Simulation summary

With r2SCAN+rVV10, we obtain for La5ZnPb3 (P63/mcm) a density of states within about 0.4 eV of the Fermi level of 1.017 states/eV per atom.